Computed values

Sb4Te3 [R-3m] by rev-vdW-DF2 => V/N 32 Å^3/atom
UO2F2 [R-3m] by HSE06 => calculated band gap 5.0 eV
CaRu2P2 [I4/mmm] by PBEsol, at 300 K with vibrations => finite-temperature volume V at 300 K (DFT-PBEsol, vibrations included) 15.85 Å^3/atom
O6SnTeZn [P312] by PBE => enthalpy of formation -1.2 eV per atom
BrCl2RbSc [Cmcm] by PBE => mass density 3.08 g/cc, energy above the convex hull of competing phases 24 meV/atom, cohesive energy E_c 3.70 eV per atom, electronic DOS g(E_F) 0.44 per eV per atom
AgGe2S4Tm [Cm] by r²SCAN+rVV10 => V/N 21 Å^3/atom
IInTe [R3m] by r²SCAN+rVV10 => net spin moment 0.0 μ_B/atom
K3WO3(PO4) [C2/m] by r2SCAN => net spin moment 0.0 μ_B/atom
Cs3K2P3Th [C2/m], temperature: 300 by Boltzmann equation in PET-MAD, on a structure that the potential relaxed and DFT didn't => isotropic average of the lattice thermal conductivity κ_l at 300 K from MLP-based BTE calculations 0.38 W/(m K), MLIP-BTE lattice thermal conductivity κ_L in the best-conducting direction at 300 K 0.46 W/(m K), lowest principal lattice thermal conductivity (LTC) at 300 K from a phonon BTE calculation with a machine learning potential (MLP) 0.32 W/(m K), ratio of largest to smallest principal lattice thermal conductivity at 300 K from the phonon Boltzmann equation with a machine-learnt potential 1.43, average lattice thermal conductivity without isotope scattering at 300 K from the Boltzmann transport equation with a machine-learned interatomic potential 0.38 W/(m K), mean ratio of phonon linewidth to phonon frequency at 300 K from the Boltzmann equation with MLIP force constants 4.7 %
Br6CdRb4 [R-3c] by r²SCAN+rVV10 => calculated band gap 3.9 eV
ZrInH [P-6m2] by r2SCAN => mass density 6.99 g/cc, energy above the convex hull of competing phases 16 meV/atom, cohesive energy E_c 3.97 eV per atom, electronic DOS g(E_F) 0.31 per eV per atom
Cd2IrLa [Cmcm] by PBEsol => mass density 10.46 g/cc, electronic DOS g(E_F) 0.61 per eV per atom